At the RPA@r²SCAN level, PoCl2 (Fm-3m, No. 225) shows an energy relative to the P4/mmm structure of 174.4 meV/atom.